Simulation summary

[DFT-r2SCAN] Ca2Ni3CuSiGe (P3m1): elastic constant C33 = 117.0 GPa, elastic constant C44 = 20.72 GPa, Poisson's ratio (Hill average) = 0.274, longitudinal speed of sound in a polycrystal = 5.295 km/s, transverse speed of sound in a polycrystal = 2.955 km/s, elastic Debye temperature = 378.4 K
[DFT-PBEsol] Pb3Ge2Sn (I-4m2): elastic constant C33 = 50.45 GPa, elastic constant C44 = 16.91 GPa, longitudinal speed of sound in a polycrystal = 2.773 km/s
[HSEsol] NbRu5Al4 (P4/mmm): elastic constant C33 = 426.3 GPa, elastic constant C44 = 119.1 GPa, Poisson's ratio (Hill average) = 0.270, longitudinal speed of sound in a polycrystal = 6.925 km/s, transverse speed of sound in a polycrystal = 3.885 km/s, elastic Debye temperature = 541.1 K
[DFT-PBEsol] Hf3Sn2 (P4/mbm): elastic constant C33 = 167.0 GPa, elastic constant C44 = 88.31 GPa, Poisson's ratio (Hill average) = 0.268, longitudinal speed of sound in a polycrystal = 4.217 km/s, transverse speed of sound in a polycrystal = 2.373 km/s, elastic Debye temperature = 282.6 K